[HSE06 on r2SCAN geometries] a-InGaZnO4 cooled at a rate of 3 × 10¹² K/s, O atom (bonded to 2 In and 1 Ga at 1.84 to 2.12 Å), defect-free, quenched sample 4 (remark: such values missed their lab check; a learned potential made the glass): quadrupole coupling C_Q of ¹⁷O = 5.30 MHz